infinite-layer SrCuO2 in P4/mmm (+1.5% axial strain along [001] at fixed cross-section) was studied in PBEsol, where its density of states within about 0.2 eV of the Fermi energy equals 0.179 states/eV per atom, its mean Fermi speed equals 6.727 10⁵ m/s, its strain-induced change in total energy equals 1.314 meV/atom and its axial stress under uniaxial loading (tensile positive) equals 2.512 GPa.
Pt2ZnGe2 in P-3m1 (under an applied pressure of 6 GPa) was studied in r²SCAN+D3(BJ), where its density of states within about 0.2 eV of the Fermi energy equals 0.368 states/eV per atom.
Within SCAN, BaMgPb in P4/nmm is found to have a density of states within about 0.2 eV of the Fermi energy of 0.154 states/eV per atom.
Ni3Cu3Ga2 in Pmmm was studied in r²SCAN, where its density of states within about 0.2 eV of the Fermi energy equals 0.332 states/eV per atom.